At the DFT (PBEsol) level, the (111) surface of Pt3Hg (#221) (9.3-Å-thick slab) shows a surface energy of 1.3 J/m2.

According to DFT (r2SCAN), the (110) surface of BaHg (#221) (17.3-Å-thick slab) (remark: doubtful: it includes the strain energy of another functional's geometry) has a surface energy of 0.5 J/m2.

At the DFT (r2SCAN) level, the (001) surface of MnP-type tungsten phosphide (#62) (12.5-Å-thick slab) shows a surface energy of 2.3 J/m2.

At the DFT (PBEsol) level, the (100) surface of Al2BP3 (#119) (5.4-Å-thick slab) shows a surface energy of 1.1 J/m2.

Experiment gives Ag (Fm-3m) a mean surface energy of 1.12 J/m² (at the melting point). At the rev-vdW-DF2 level, the (111) surface of fcc elemental silver (4.7-Å-thick slab) (remark: doubtful: it includes the strain energy of another functional's geometry) shows a surface energy of 1.0 J/m2.

At the DFT (PBE) level, the (110) surface of RhPtAl2 (P4/mmm) (11.0 Å film) shows a surface energy of 1.2 J/m2.

According to PBE+D3, the (11-20) surface of ordered AlP0.5As0.5 (#156) (5.9-Å-thick slab) (remark: doubtful: it includes the strain energy of another functional's geometry) has a surface energy of 1.0 J/m2.

According to rev-vdW-DF2, the (001) surface of W2MoSi6 (Fmmm) (6.8 Å film) (remark: doubtful: it includes the strain energy of another functional's geometry) has a surface energy of 2.6 J/m2.

At the DFT (LDA) level, the (11-20) surface of K2PdC2 (#164) (7.8-Å-thick slab) shows a surface energy of 0.5 J/m2.

At the rigid-ion Morse (force field) level, the (110) surface of zinc-blende ZnO (9.7-Å-thick slab) shows a surface energy of 1.3 J/m2.

At the PET-OMAD-S (machine-learned potential) level, the (001) surface of LiScTe4 (#14) (10.4-Å-thick slab) shows a surface energy of 0.3 J/m2.

According to DFT (PBEsol), the (10-10) surface of Sc2AlN3 (P-3m1) (10.8 Å film) (remark: doubtful: it includes the strain energy of another functional's geometry) has a surface energy of 3.1 J/m2.

At the r2SCAN+SOC level, the (11-20) surface of Li4Ag2PbBi (#160) (4.7-Å-thick slab) (remark: doubtful: it includes the strain energy of another functional's geometry) shows a surface energy of 0.5 J/m2.

At the DFT (PBE) level, the (110) surface of TiCoCu2 (#47) (8.7-Å-thick slab) (remark: doubtful) shows a surface energy of 1.6 J/m2.

According to LAK, the (100) surface of Pb6S5Se (#12) (12.8-Å-thick slab) (remark: doubtful: it includes the strain energy of another functional's geometry) has a surface energy of 0.3 J/m2.

At the DFT (r2SCAN) level, the (11-20) surface of ordered In0.5Ga0.5Te (#166) (6.4-Å-thick slab) (remark: doubtful: it includes the strain energy of another functional's geometry) shows a surface energy of 0.3 J/m2.

At the DFT (LDA) level, the (100) surface of tetragonal zirconium oxysulfide (#129) (7.2-Å-thick slab) (remark: doubtful: it includes the strain energy of another functional's geometry) shows a surface energy of 1.5 J/m2.

At the DFT (PBE) level, the (10-10) surface of Cs3RbBr2I2 (#166) (4.5-Å-thick slab) (remark: doubtful: it includes the strain energy of another functional's geometry) shows a surface energy of 0.2 J/m2.

According to DFT (PBE), the (11-20) surface of ordered Hf0.5Zr0.5 (#187) (8.0-Å-thick slab) has a surface energy of 1.7 J/m2.

Measurements on SiO2 (phase not stated) find a mean surface energy of 0.287 J/m² (surface free energy in vacuo). According to DFT (r2SCAN), the (100) surface of SiO2 (Pna21) (12.7 Å film) (remark: doubtful: it includes the strain energy of another functional's geometry) has a surface energy of 2.2 J/m2.

According to revPBE, the (100) surface of CoNiGeSi (P21) (13.5 Å film) (remark: doubtful: it includes the strain energy of another functional's geometry) has a surface energy of 0.7 J/m2.

According to MS2, the (010) surface of SnS (Pnma) (4.0 Å film) (remark: doubtful: it includes the strain energy of another functional's geometry) has a surface energy of 0.3 J/m2.

At the DFT (PBEsol) level, the (100) surface of ordered Zr0.5Ti0.5Sn (#31) (4.2-Å-thick slab) shows a surface energy of 1.3 J/m2.

According to DFT (PBE), the (11-20) surface of InGaAl3As5 (#160) (4.1-Å-thick slab) has a surface energy of 0.5 J/m2.